At the HSE06 hybrid DFT level, SrMnO2 (strontium manganese oxide) [Pmmn] shows a calculated band gap of 2.61 eV.